Simulation summary

Q: What does HSE06 ΔSCF on r²SCAN+rVV10 geometries give for a surface Zn atom (bonded to 3 O, and to N of the adsorbate; 1.1 Å below the adsorbate-free surface's top heavy atom) beside the adsorbed product of the step O-H* + Zr(NMe2)4 → O-Zr(NMe2)3* + HNMe2 on hydroxylated wurtzite ZnO(0001), with 5.6 bridging OH per nm² (coverage 0.92 per nm²) (remark: its lab check passed, but had no case like this; the slab has an unscreened polarization field; the slab's own field lowers the top's lines by roughly 0.2 eV against the substrate's; its calibration, in a metal, may not carry over; the product may have lower forms)?
A: The zinc 2p3/2 ionisation energy referred to the adsorbate-free surface's vacuum level after calibration against a single measured line is 1024.27 eV.

Q: What does HSE06 ΔSCF on r²SCAN+rVV10 geometries give for a surface Zn atom (bonded to 3 O, and to Cl of the adsorbate; 1.7 Å below the adsorbate-free surface's top heavy atom) beside intact adsorbed AlCl3 on bare a-InGaZnO4 surface (coverage = 0.86/nm2) (remark: its lab check passed, but had no case like this; one small patch, and a learned potential made the glass; its calibration, in a metal, may not carry over)?
A: The zinc 2p3/2 ionisation energy referred to the adsorbate-free surface's vacuum level after calibration against a single measured line is 1027.82 eV.